Simulation summary

InGd (R-3m, #166)
functional: DFT (LDA)
magnetic moment per atom: 3.55 Bohr magnetons per atom

Rb2NaCrF6 (Fm-3m)
functional: DFT (LDA)
magnetic moment per atom: 0.30 Bohr magnetons per atom

RbGeVCl6 (P312, #149)
functional: DFT-HSE06
magnetic moment per atom: 0.22 Bohr magnetons per atom

AlCo2Zr (Fm-3m, #225)
functional: DFT-r2SCAN
magnetic moment per atom: 0.25 Bohr magnetons per atom
experiment: saturation moment per atom 0.152 μB (L2_1)

EuH2 (Pnma, #62), (001) slab, film thickness 6.9 Å
functional: DFT-r2SCAN
magnetic moment per atom: 2.33 Bohr magnetons per atom

Bi4U3Y (Pm-3m, #221)
functional: PBEsol+SOC
magnetic moment per atom: 0.84 Bohr magnetons per atom

Au3Ni4 (I4/mmm, #139)
functional: DFT-r2SCAN
magnetic moment per atom: 0.37 Bohr magnetons per atom

U2Co3Si (P63/mmc), (10-10) surface, 8.7 Å film
functional: DFT (LDA)
magnetic moment per atom: 0.20 Bohr magnetons per atom

Ga2Ni8Sb, (001) surface slab, roughly 11 angstroms thick, using the ordered phase's crystallographic axes, outermost nickel atoms replaced by ruthenium
functional: DFT-PBEsol
magnetic moment per atom: 0.15 Bohr magnetons per atom

Pr2NBi (P4/nmm), (100) surface, 4.6 Å film
functional: DFT-PBEsol
magnetic moment per atom: 1.00 Bohr magnetons per atom

Cu4NiPtCo2 (P3m1, #156), (11-20) slab, film thickness 6.4 Å
functional: DFT-PBEsol
magnetic moment per atom: 0.49 Bohr magnetons per atom

RuCs2F2Br4 (I4/mmm, #139)
functional: optB88-vdW
magnetic moment per atom: 0.22 Bohr magnetons per atom

Pt2CoW (I4/mmm, #139), (100) slab, film thickness 3.8 Å
functional: r2SCAN+rVV10
magnetic moment per atom: 0.49 Bohr magnetons per atom

GaVO3 (P6_3/mmc, #194), (10-10) slab, film thickness 5.5 Å
functional: DFT-r2SCAN
magnetic moment per atom: 0.40 Bohr magnetons per atom

Al4CoIr5, (110) surface slab, t ≈ 8 Å, outermost Co atoms replaced with Ni
functional: DFT-r2SCAN
magnetic moment per atom: 0.22 Bohr magnetons per atom

Ti3Co2Cu (P-3m1), (10-10) surface, 14.5 Å film
functional: DFT-PBEsol
magnetic moment per atom: 0.00 Bohr magnetons per atom